Co<sub>2</sub>Ga<sub>2</sub>Hf<sub>2</sub>IrRh in P-4m2 / OFR2 (remark: doubtful: it includes the strain energy of another functional's geometry) / energy of mixing from HfRhCoGa and HfIrCoGa in the F-43m structure -1.046 meV/atom